r²SCAN gives a Ga atom (bonded to 5 O; 2.63 Å from the defect) at interstitial H (charge +1; as a hydroxyl; nearest metals Ga at 2.3 Å, Zn at 2.3 Å, Ga at 2.6 Å, Ga at 2.7 Å and Ga at 2.8 Å) in amorphous Ga-Zn oxide (Ga:Zn = 5:1) (remark: such values missed their lab check; a learned potential made the glass; includes a lasting rearrangement of the glass) a nuclear quadrupole coupling constant C_Q of ⁷¹Ga of -25.2 MHz and an electric field gradient asymmetry parameter of 0.47.
LAK on r2SCAN geometries predicts that a Ga atom (bonded to 5 O; 3.90 Å from the defect) at an O vacancy holding two H (charge 0; as two H on metals; the missing O was bonded to 3 Ga; nearest metals Ga at 1.9 Å, Ga at 2.0 Å, Ga at 2.1 Å, Ga at 3.7 Å and Ga at 3.9 Å) in amorphous In-Ga-O with In:Ga = 1:5 (remark: such values missed their lab check; a learned potential made the glass) has a nuclear quadrupole coupling constant C_Q of ⁷¹Ga of -25.6 MHz.
LAK on r2SCAN geometries predicts that a Ga atom (bonded to 4 O; 3.40 Å from the defect) at an O vacancy holding one H (charge +1; as H on metal; the missing O was bonded to 3 Ga; nearest metals Ga at 1.9 Å, Ga at 2.2 Å, Ga at 2.6 Å, Ga at 2.7 Å and Ga at 2.9 Å) in amorphous Ga2O3 (a-Ga2O3) (remark: such values missed their lab check; a learned potential made the glass) has a nuclear quadrupole coupling constant C_Q of ⁷¹Ga of 18.0 MHz.
HSE06 on r2SCAN geometries predicts that a Ga atom (bonded to 4 O at 1.81 to 1.94 Å) (the lower in coupling of 2 such) in amorphous Ga-Zn-O with Ga:Zn = 2:1 (defect-free, quenched sample 7) (remark: such values missed their lab check; a learned potential made the glass) has a nuclear quadrupole coupling constant C_Q of ⁷¹Ga of 19.3 MHz.